Simulation summary

ordered Zr0.75Ti0.25Ta4N6 (P312)
functional: Meep, on r2SCAN
remark: a lower bound
extinction ratio of the wire grid at 248 nm: 66.1 dB

AlB6MgRu (Pbam)
functional: Meep, on r2SCAN
extinction ratio of the wire grid at 248 nm: 35.8 dB
pass-axis transmittance of the wire grid at 248 nm: 44 %

MgN3Nb2 (P6_3/mcm), gap: HSE06, wavelength: 248, period: 100, width: 27, height: 150
functional: Meep, on r2SCAN
extinction ratio of the wire grid at 248 nm: 43.9 dB
pass-axis transmittance of the wire grid at 248 nm: 50 %

FMoO5V (P2_1), gap: HSE06, wavelength: 248, period: 100, width: 30, height: 150
functional: Meep, on r2SCAN with the gap of HSE06
extinction ratio of the wire grid at 248 nm: 40.6 dB
pass-axis transmittance of the wire grid at 248 nm: 39 %

TiTa4N6 (P6322), gap: HSE06, wavelength: 248, period: 100, width: 30, height: 150
functional: Meep, on PBEsol
extinction ratio of the wire grid at 248 nm: 46.1 dB
pass-axis transmittance of the wire grid at 248 nm: 40 %

O10SbV3 (Pc)
functional: Meep, on r2SCAN+rVV10 with the gap of HSE06
extinction ratio of the wire grid at 248 nm: 32.2 dB
pass-axis transmittance of the wire grid at 248 nm: 45 %

tetragonal OSn
functional: Meep, on r2SCAN with the gap of HSE06
extinction ratio of the wire grid at 248 nm: 42.2 dB
pass-axis transmittance of the wire grid at 248 nm: 43 %

HfIrPtSb2Sc (Pmm2), gap: HSE06, wavelength: 248, period: 100, width: 30, height: 150
functional: Meep, on r2SCAN+rVV10 with the gap of HSE06
extinction ratio of the wire grid at 248 nm: 42.2 dB
pass-axis transmittance of the wire grid at 248 nm: 40 %

ordered ZnZr0.5Ti0.5N2 (Pc)
functional: Meep, on r2SCAN with the gap of HSE06
extinction ratio of the wire grid at 248 nm: 39.6 dB
pass-axis transmittance of the wire grid at 248 nm: 41 %

InO3Ta (Fd-3m)
functional: Meep, on r2SCAN
extinction ratio of the wire grid at 248 nm: 32.7 dB
pass-axis transmittance of the wire grid at 248 nm: 45 %

AuPSi (P6_3mc)
functional: Meep, on r2SCAN with the gap of HSE06
extinction ratio of the wire grid at 248 nm: 38.7 dB
pass-axis transmittance of the wire grid at 248 nm: 44 %

Ag2CdGeSe4 (I-4)
functional: Meep, on r2SCAN with the gap of HSE06
extinction ratio of the wire grid at 248 nm: 33.0 dB
pass-axis transmittance of the wire grid at 248 nm: 45 %

BeHg2Te3 (Imm2)
functional: Meep, on r2SCAN with the gap of HSE06
extinction ratio of the wire grid at 248 nm: 35.3 dB
pass-axis transmittance of the wire grid at 248 nm: 44 %

AgCu3 (P4/nmm)
functional: Meep, on r2SCAN
extinction ratio of the wire grid at 248 nm: 19.4 dB
pass-axis transmittance of the wire grid at 248 nm: 42 %

SrCaTe2 (R-3m)
functional: Meep, on r2SCAN with the gap of HSE06
extinction ratio of the wire grid at 248 nm: 41.8 dB
pass-axis transmittance of the wire grid at 248 nm: 41 %

CuIn2LiTe4 (I-4)
functional: Meep, on r2SCAN with the gap of HSE06
extinction ratio of the wire grid at 248 nm: 40.0 dB
pass-axis transmittance of the wire grid at 248 nm: 43 %